Computed values

## TiSnS2Se2 [P3m1], neutral Cu interstitial, 24-atom cell
r2SCAN+D3(BJ) results
remark: doubtful: the moment doesn't fit the electron count, so bands are partly filled on this k-mesh
net μ_spin per cell: 0.772 μB
highest spin moment of any atom: 0.276 μB

## WSiC2 [R3m, rhombohedral]
PBE results
volume per atom: 11.8 Å³ per atom

## AgNaBr2 [R-3m, rhombohedral], I(Br), sublattice concentration 1/14
SevenNet-l3i5+D3(BJ) (machine-learned potential) results
ΔE_sub: 0.40 eV

## Al3GaSb4 [P-43m, cubic], neutral Sb(Al), 32-site supercell, all Δμ = 0 relative to the elemental phases
PBEsol results
defect formation enthalpy ΔH_f: 1.73 eV